First-principles data

- zincblende beryllium selenide in F-43m, +3.38% shear strain between [001] and [110]: DSH theoretical smallest direct gap 5.624 eV [experimental value: unstrained BeSe (zincblende, F-43m): smallest direct gap 5.5 eV (direct gap at zone centre)]
- hexagonal Cu3Nb in P63/mmc: PET-OMat-S (machine-learned potential) volume 13.6 Å³ per atom
- tetragonal Ag2MgSiS4 in I-4: r²SCAN lowest optical phonon at the zone centre (negative if imaginary) 31.79 cm⁻¹, mean electronic relative permittivity 5.243, long-wavelength refractive index (mean over directions) 2.290, birefringence (extraordinary less ordinary index) -0.076
- SnHf4O9 in C2: PBEsol (remark: without LO-TO splitting) highest zone-center phonon frequency 841 cm⁻¹
- tetragonal WNb2 in I4/mmm: PET-OMat-S (machine-learned potential) volume 17.5 Å³ per atom
- Sc2Au4Cu2B in I4/mmm: PBEsol formation energy -0.27 eV per atom
- rhombohedral LiScSSe in R3m: PBEsol volume 20.6 Å³ per atom
- Mg5S4Se in I4/mmm: PBEsol elastic constant C33 147.8 GPa, elastic constant C44 51.43 GPa, Poisson's ratio (Hill average) 0.218, longitudinal speed of sound in a polycrystal 6.914 km/s, transverse speed of sound in a polycrystal 4.151 km/s, elastic Debye temperature 522.2 K
- orthorhombic InGaSb2Te6 in Imm2: HSE06 formation energy -0.08 eV per atom
- monoclinic C2H3AgClN in P21/m: DD-r²SCANH theoretical smallest direct gap 5.918 eV
- Fe in Fm-3m, at 5 GPa: LDA (remark: doubtful) bulk modulus 367 GPa [experimental value: Fe (bcc, Im-3m) at ambient pressure: bulk modulus 172 GPa]
- trigonal SnZr2S5Se in P3m1: r²SCAN+D3(BJ) mean electron effective mass 0.55 electron masses
- orthorhombic Ca2K2IBr5 in Amm2: HSE06 formation energy -2.09 eV per atom
- monoclinic PtSnS3Te in Pm: evGW@r²SCAN theoretical band gap 1.43 eV
- rhombohedral TiHf2C2 in R-3m: r²SCAN volume 13.9 Å³ per atom
- orthorhombic Al4BSb5 in Imm2: HSE06 theoretical band gap 1.05 eV
- rhombohedral ZnPb3STe3 in R3m, on the lattice of Pb3CdSTe3: MS2 (remark: doubtful: the cells may differ in a second way, such as a distortion that only some of them made, so their differences needn't come from the stated change) theoretical band gap 0.40 eV
- rhombohedral FeLu2KO6 in R-3: CHGNet 0.3.0+D3(BJ) (machine-learned potential) bulk modulus 77 GPa
- tetragonal Mg2STe in I-42d, at 1 GPa: GW (G₀W₀@PBEsol) theoretical band gap 3.83 eV
- triclinic In2HgCdF10 in P-1: HSE06 mean electron effective mass 0.48 electron masses
- rocksalt calcium oxide in Fm-3m, +1.5% uniaxial strain along [110]: PET-OMat-S+D3(BJ) (machine-learned potential) energy relative to the unstrained cell 1.696 meV/atom, uniaxial stress, positive in tension 2.654 GPa
- CsAsH in P-1: HSE06 volume 30.5 Å³ per atom
- tetragonal silicon disulfide in I-42d, +0.75% uniaxial strain along [110]: HSE06 theoretical band gap 4.24 eV
- AgCuZnSiTe2Se2 in P1: HISS longitudinal speed of sound in a polycrystal 3.959 km/s, transverse speed of sound in a polycrystal 2.067 km/s, elastic Debye temperature 234.4 K
- Ta4GeSn3 in P-43m: rev-vdW-DF2 lowest optical phonon at the zone centre (negative if imaginary) -51.23 cm⁻¹
- CsRbNa2Se2 in P4mm: LDA (remark: doubtful: it includes the strain energy of another functional's geometry) formation energy -1.13 eV per atom
- rhombohedral AlAgMo3Ti3 in R3: HSE06 density of states within about 0.2 eV of the Fermi level 0.829 states/eV per atom
- TaTiSi4 in F222: HSE06 volume 14.1 Å³ per atom
- LaIrIn3 in I4mm: HSE06 theoretical band gap 0.00 eV
- trigonal Au2Pt3 in P-3m1: r²SCAN density 20.16 g/cm³, mean distance to the nearest neighbour 2.800 Å, lattice constant a 2.800 Å, lattice constant c 11.88 Å, mean distance from the Au site to its 12 nearest neighbours 2.841 Å
- Nb2WTiSi4 in Pmm2: HSE06 density of states within about 0.2 eV of the Fermi level 0.311 states/eV per atom
- tetragonal CuAgZr2 in P4mm, on the lattice of Ti2AgCu: PBEsol resistivity times mean free path, ρλ (in the basal plane) 9.293 10⁻¹⁶ Ω m², resistivity times mean free path, ρλ (along c) 11.26 10⁻¹⁶ Ω m²